Calculated properties

bare Ti(0001), ordered monolayer of the phosphonic acid C18H39O3P (R-PO(OH)2 → RPO3H* + ½ H2, R = octadecyl) by BEEF-vdW on rev-vdW-DF2 geometries (remark: not checked against measurements; r2SCAN+rVV10's magnetism here may be an artefact; a small difference, which magnifies errors; at one density or more, without spin, though the layer may be magnetic; at one density or more, a packing that reacted further is lower, so the layer may not last) => reaction energy per added molecule (on going from 3.85 to 4.49 per nm², negative if favourable) -6.0 eV
AlI$_3$(ads) on θ-CuAl$_2$(001) (Al-term., 6.8 I/nm² preadsorbed), cell cross-section 1.46 nm^2 by rev-vdW-DF2 (remark: the surface itself rearranges) => net Bader charge on the adsorbate 0.02 e, work function change on adsorption -0.06 eV, highest harmonic wavenumber of the adsorbate 412 cm-1
monoclinic InGaZnO$_4$ [P2/m], pair made of interstitial fluorine and interstitial fluorine (F$_{i}$–F$_{i}$), cation-ordered cell, M = 1 μB at charge -1, M = 0 μB at charge -2, metastable structure in charge state -2 by HISS (remark: one charge is never the lowest (negative U); such values missed their lab check) => emission width at 0 K (hole capture at charge -2) 0.50 eV
reaction Mo(CH2CHCH2)Cp(CO)2* → Mo(CH2CHCH2)(CO)2* + (Cp)* on Mo(321) precovered with 6.6 CO per nm², cell cross-section 1.67 nm^2 by optB88-vdW//rev-vdW-DF2 (remark: the same calculation in rev-vdW-DF2 missed its lab check on clean surfaces' barriers; an adsorbate's ring lies on the surface, and has nearly left its metal; the barrier may be far too high, as the path may not begin at the reactant's lowest pose; the path may rise further; only an estimate, as no saddle converged) => activation barrier from the adsorbed reactant 2.97 eV
polar orthorhombic (Pca21) ZrO2 with Er on 6.25% of the cation sites and compensating vacancies on 1.56% of the O sites, (111) film at +2% biaxial strain, one quasi-random Zr30Er2O63 cell, uniform polarization reversal with oxygen crossing the cation planes, through Pbcm by DFT-PBEsol (remark: the same calculation in r2SCAN+rVV10 missed its lab check; real films switch at far lower fields) => intrinsic coercive field from the path's steepest slope (forward) 17.0 MV/cm, intrinsic coercive field from the path's steepest slope (backward) 15.8 MV/cm
MgO [Fm-3m], Li on Mg's site next to a vacancy of Mg, charge -1, spin 1, about C2v symmetry, nucleus: O with 5 Mg at 2.02 to 2.07 Å, 3.06 Å from the atom with the most spin, mean of 2 alike by PBEsol on HSE06 geometries => isotropic ¹⁷O hyperfine coupling a -2.46 MHz, axial ¹⁷O hyperfine coupling b (A∥ = a + 2b) -6.93 MHz, quadrupole coupling eQVzz/h of ¹⁷O 1.08 MHz, net spin on the atom (in its Voronoi cell) 0.107 electrons
P6_3mc InN with a substitutional Si_In concentration of 4.5×10²⁰ cm⁻³ (1.39% of In sites), non-SOC calculation, ordered array of neutral impurities, host at its undoped r2SCAN lattice constants by LAK on r2SCAN geometries (remark: not checked against measurements) => Fermi level above the conduction band edge (undoped host with as many electrons in jellium) 1.181 eV
amorphous Ga-Zn oxide (Ga:Zn = 2:1), Ga atom (bonded to 4 O at 1.79 to 1.88 Å), defect-free, quenched sample 7 by LAK on r2SCAN geometries (remark: such values missed their lab check; a learned potential made the glass) => quadrupole coupling C_Q of ⁷¹Ga 18.6 MHz
H transfer from adsorbed SiH$_2$I$_2$ to the surface, leaving adsorbed SiHI$_2$, on Si-terminated C54-TiSi$_2$(111) already bearing 10.3 CH$_3$ per square nanometer, cell cross-section 1.36 nm^2 by optB88-vdW//rev-vdW-DF2 (remark: the same calculation in rev-vdW-DF2 missed its lab check on clean surfaces' barriers; the surface itself rearranges; the layer rearranges into a lower form than its reference; the layer has a lower arrangement that the search missed; counts from the reactant's rearranged layer; may include a further rebuilding of the surface; the barrier may be too low, as DFT didn't follow the whole path) => activation barrier from the adsorbed reactant 1.54 eV
Al(C2H5)3 adsorbed on Al/Sc-terminated Al3Sc(111) precovered with 6.9 Br per nm², 1.16 nm² cell by rev-vdW-DF2 (remark: this method missed its lab check on clean surfaces; it binds differently on the clean surface) => change in adsorption energy from the clean surface (positive if weaker) 0.82 eV
gas-phase dissociation Pd(OH)(dmap) → Pd(dmap) + OH, dmap: 1-dimethylamino-2-propoxo by r2SCAN-D4//ωB97X-D3(BJ) (remark: not checked against measurements) => bond dissociation energy at 0 K 3.09 eV
In$_2$O$_3$ (amorphous), O atom (bonded to 4 In at 2.11 to 2.43 Å), quenched sample no. 7, free of defects by r2SCAN with semicore states (remark: such values missed their lab check; a learned potential made the glass) => quadrupole coupling C_Q of ¹⁷O -2.21 MHz
bare Al(111), ordered monolayer of the phosphonic acid C11H26NO3P (R-PO(OH)2 → RPO3H* + ½ H2, R = 11-aminoundecyl), 3.63 molecules per nm², 1 per cell by r2SCAN+rVV10 on rev-vdW-DF2 geometries (remark: not checked against measurements; a thicker slab binds a little more weakly) => reaction energy per molecule (from the uncoated surface and the gas, negative if favourable) -3.44 eV
an O vacancy near the interface of Si2N2O on Si(001), 0.3 Å into the amorphous Si2N2O from interface 1, at a site bonded to 2 Si by DFT-HSE06 (remark: one site in one model; includes a wider rearrangement of the stack; not converged with the cell's size; this method missed its lab check; includes rebonding) => mass-weighted displacement ΔQ between the charge states (+2/0) 6.8 amu^½ Å
β-Si$_3$N$_4$(0001) bearing 6.0 NH$_2$ groups and 6.0 NH groups per nm², reaction N-SiH2(NEt2)* + NH2 → N-SiH(NH2)(NEt2)* + H (ligand's substitution by a radical; following N-H* + SiH2(NEt2)2 → N-SiH2(NEt2)* + HNEt2; the grafted Si is bonded to one NH of the surface), periodic surface cell, 1.50 nm² by HSE06-D3(BJ)//r2SCAN+rVV10 (remark: not checked against measurements; a barrierless path may exist; a higher saddle may lie on the way; a lower path may exist) => transition-state energy (relative to the separated reactants) 0.04 eV, reverse barrier (from the adsorbed products) 0.90 eV
hydroxylated hexagonal La$_2$O$_3$(0001) with 10.0 × 10¹⁴ OH per cm², band of the antisymmetric Si-C stretch of CH3 bonded to Si (mixed with the rock of CH3 bonded to Si; 2 modes per cell) at the reacting site after the step O-H* + SiMe3(NMe2) → O-SiMe3* + HNMe2, supercell cross-section 1.2 nm² by r2SCAN+rVV10 (remark: such values missed their lab check in r2SCAN+rVV10; one of several forms of this termination; the product may have lower forms) => harmonic wavenumber of the band's lowest mode 666 cm-1, harmonic wavenumber of the band's highest mode 672 cm-1
hexagonal Ru [P6$_3$/mmc], pair of Cu atoms, each substituting for Ru,, supercell of 96 sites, pair distance 2.63 Å, ideal sites 2.65 Å apart, 4 shared host neighbours by RPBE on rescaled r2SCAN geometries (remark: the same calculation in r2SCAN missed its lab check on indium's pairs in Cu and Ag) => binding energy (positive if they attract) 0.217 eV
clean InAs(001) beta2(2x4), reaction PH2C(CH3)3(g) → PHC(CH3)3* + H* (dissociative adsorption; PHC(CH3)3 goes to the In atom and H to the As atom) at a threefold atom at the trench's edge and the dimer atom that it bears (bare In and bare As), periodic surface cell, 2.96 nm² by r2SCAN+rVV10 => zero-point correction to the activation barrier (from the adsorbed state) -0.12 eV, zero-point correction to the transition-state energy (relative to the separated reactants) -0.10 eV, zero-point correction to the adsorption energy before reaction 0.02 eV, zero-point correction to the reaction energy (from the separated reactants to the product) -0.02 eV
rutile TiO$_2$ with 2 Ga_Ti and 1 V_O per 8-f.u. cell, lowest-energy configuration found, (101) film coherently strained to IrO$_2$, space group P1 by DFT-PBEsol (remark: not checked against measurements; for one orientation of the dopants; the film keeps a shear from its dopants' order) => strain imposed on the film's plane through the basal lattice constant (positive if tensile) -2.65 %, strain imposed on the film's plane through lattice constant c (positive if tensile) 6.28 %
a-In-Ga-O (cation ratio In:Ga = 1:1), O atom (bonded to 1 In and 2 Ga; 3.84 Å from the defect) at an O vacancy holding one H (charge -1; as H on metal; the missing O was bonded to 2 In and 1 Ga; nearest metals Ga at 1.9 Å, In at 2.3 Å, In at 2.5 Å, In at 3.6 Å and Ga at 3.7 Å) by DFT-r2SCAN (remark: not checked against measurements; a learned potential made the glass; it may ionize in a larger cell; metals trap two of the electrons, and in HSE06 such forms are almost never as stable as charge +1; without the cell's charged background, about 0.2 eV higher per unit of positive charge; with the core hole its sign may differ) => initial-state O 1s binding-energy shift (relative to its element's mean in the defect-free film) -0.43 eV, initial-state O 1s binding-energy shift (relative to the same atom without the defect) -0.38 eV
reaction 1/2 Al(CH3)3(g) + NiCl2(g) → Ni(s) + 1/2 Al(CH3)Cl2(g) + CH3Cl(g) by CCSD(T) with measured sublimation enthalpies => reaction enthalpy at 298 K -2.01 eV
clean (110) surface of InP, C atom (in C6H18N3Sn; bonded to 3 H and N; C-N 1.45 Å; one of 4 alike) of reacted Sn(NMe2)4 (split into C6H18N3Sn (on In) and C2H6N (on P)), 0.68 nm⁻² coverage by r2SCAN on r2SCAN+rVV10 geometries (remark: other products may be lower) => Bader charge of C (ground state) 0.40 e, Bader charge of C (with the core hole, counting its charge) -0.75 e, adsorbate's gain of Bader electrons with the core hole (which overstates the charge transfer) 0.20, range of the initial-state C 1s shifts over the like atoms (highest less lowest) 0.25 eV
gaseous SeF3, name: selenium trifluoride by G0W0@ωB97X-D3(BJ)//ωB97X-D3(BJ) (remark: not checked against measurements) => binding energy of occupied level 13 (counted from the highest, with levels of like energy grouped) 24.8 eV, binding energy of occupied level 14 (counted from the highest, with levels of like energy grouped) 36.5 eV, binding energy of occupied level 15 (counted from the highest, with levels of like energy grouped) 38.7 eV
hydroxylated rutile SnO2(110), with 4.7 terminal OH and 4.7 bridging OH per nm², C atom (in CH3Ga; bonded to 3 H and Ga) of the adsorbed product of the step O-H* + O-GaMe2* → (O)2GaMe* + CH4 (earlier: GaMe3 binds at O-H and loses Me as CH4), coverage 0.78 per nm² by r2SCAN ΔSCF on r2SCAN+rVV10 geometries (remark: its lab check passed, but had no case like this; the product may have lower forms) => core-level C 1s binding energy (from the vacuum level of the adsorbate-free surface, calibrated to one measured line) 289.07 eV